Simulation summary

AgPS [Pnma], shear strain of +4.5% between the [010] and [100] directions / TM / E(ε) − E(0): -0.796 meV/atom / σ_shear: -0.192 GPa
TiCo4Al3 [P4/mmm], +2.4% isotropic strain within the (110) plane / PET-OMat-S (machine-learned potential) / E(ε) − E(0): 12.49 meV/atom / mean biaxial stress (tension positive): 6.592 GPa
LaY3Co2In2 [Cm], -1% isotropic strain within the (001) plane / PET-OMat-S (machine-learned potential) / E(ε) − E(0): 1.419 meV/atom / mean biaxial stress (tension positive): -0.933 GPa
H3GaNF3 [Aem2], +2.25% isotropic strain within the (010) plane / WC / E(ε) − E(0): 2.174 meV/atom / mean biaxial stress (tension positive): 1.671 GPa
C6H18N8O6S2 [P-1], -2.4% isotropic strain within the (001) plane / SevenNet-0+D3(BJ) (machine-learned potential) / E(ε) − E(0): 0.796 meV/atom / mean biaxial stress (tension positive): -0.606 GPa
Ba3Mg4Zn2Sb6 [P31m], -0.8% [11-20] uniaxial strain / PET-MAD-S 1.6 (machine-learned potential) / E(ε) − E(0): 0.395 meV/atom / tension-positive uniaxial stress: -0.499 GPa
Sr5Ag [P4/mmm], +2% biaxial strain in (100), no Poisson relaxation / LDA (remark: doubtful) / E(ε) − E(0): 6.112 meV/atom
Cd2ZnWO6 [P2_1/c], shear strain of +3% between the [001] and [010] directions / PET-MAD-S 1.6 (machine-learned potential) / E(ε) − E(0): 1.932 meV/atom / σ_shear: 1.820 GPa
Mn2Ni3 [R-3m], -3.6% biaxial strain in the (10-10) plane, other dimensions held / PET-OMat-S (machine-learned potential) / E(ε) − E(0): 47.66 meV/atom / mean biaxial stress (tension positive): -22.52 GPa
Pb4Sn3S6Se [Cm], -1% uniaxial strain along [010] / PBEsol / E(ε) − E(0): 0.541 meV/atom / tension-positive uniaxial stress: -0.621 GPa
LuBiO2 [R-3m], +1.5% uniaxial strain along [0001] / SevenNet-l3i5 (machine-learned potential) / E(ε) − E(0): 2.928 meV/atom / tension-positive uniaxial stress: 3.563 GPa
ordered TiIn0.8Ga0.2 [P4/mmm], +3% [110] uniaxial strain / PET-OMat-S (machine-learned potential) / E(ε) − E(0): 4.981 meV/atom / tension-positive uniaxial stress: 2.908 GPa
BaLa2Nb2O9 [I4/mmm], +1% uniaxial strain along [100], other dimensions held / PET-MAD-S 1.6+D3(BJ) (machine-learned potential) / E(ε) − E(0): 1.250 meV/atom / tension-positive uniaxial stress: 2.842 GPa
ilmenite-type LiNbO3 [R-3], shear strain of +5.4% between the [1-100] and [0001] directions / PBEsol / E(ε) − E(0): 2.055 meV/atom / σ_shear: 1.064 GPa
ordered Cd0.25Hg0.75Te [I-42m], -2% isotropic strain within the (100) plane / PBEsol / E(ε) − E(0): 3.374 meV/atom / mean biaxial stress (tension positive): -0.808 GPa
Ni5Cu7 [P3m1], +1.2% biaxial strain in the (0001) plane / PET-OMat-S (machine-learned potential) / E(ε) − E(0): 3.149 meV/atom / mean biaxial stress (tension positive): 3.634 GPa
Hf5Zn3 [P4/mmm], -1% isotropic strain within the (001) plane / MACE-MPA-0 (machine-learned potential) / E(ε) − E(0): 0.605 meV/atom / mean biaxial stress (tension positive): -0.501 GPa
VSe [P6_3/mmc], +2.4% [1-100] uniaxial strain / SevenNet-l3i5 (machine-learned potential) (remark: not the ground state) / E(ε) − E(0): 2.582 meV/atom / tension-positive uniaxial stress: 1.992 GPa
Hf3Ta4TiSi4 [Amm2], +2% biaxial strain in the (001) plane, other dimensions held / MACE-MPA-0 (machine-learned potential) / E(ε) − E(0): 16.49 meV/atom / mean biaxial stress (tension positive): 7.408 GPa
ordered Sn0.75Ge0.25Te [P2/c], +3% [001] uniaxial strain / MACE-MPA-0 (machine-learned potential) / E(ε) − E(0): 3.284 meV/atom / tension-positive uniaxial stress: 1.141 GPa
YbAsO4 [I41/amd], +3% uniaxial strain along [001] / r²SCAN (remark: 4f levels left out) / E(ε) − E(0): 9.213 meV/atom / tension-positive uniaxial stress: 7.706 GPa
ordered Ag2CdSi0.5Ge0.5S4 [Pm], +2% biaxial strain in (001), no Poisson relaxation / SevenNet-0 (machine-learned potential) / E(ε) − E(0): 6.039 meV/atom / mean biaxial stress (tension positive): 1.995 GPa
YSc2Pd3 [P4/mmm], +1.6% biaxial strain in (001), no Poisson relaxation / r²SCAN (remark: doubtful) / E(ε) − E(0): 7.301 meV/atom
ordered Cd0.5Hg0.5S0.5Se0.5 [Ima2], +2% isotropic strain within the (001) plane / PET-OMAD-S (machine-learned potential) / E(ε) − E(0): 2.430 meV/atom / mean biaxial stress (tension positive): 0.730 GPa